Computed values

crystal & symmetry & theory & remark & mean electronic relative permittivity & long-wavelength refractive index (mean over directions) & observed \\
\hline
ZnSe & R3m & DFT (PBEsol) & doubtful & 7.306 & 2.703 & ZnSe (F-43m): electronic permittivity = 6, refractive index = 2.41 (infrared) \\
RbAuTeSe$_2$ & C2/c & r2SCAN meta-GGA & - & 6.756 & 2.599 & - \\
AgAuZnCl$_4$ & I$\bar{4}$ & DFT (PBEsol) & - & 4.080 & 2.020 & - \\
In$_2$Se$_5$ & I4/m & r2SCAN meta-GGA & - & 9.085 & 3.014 & - \\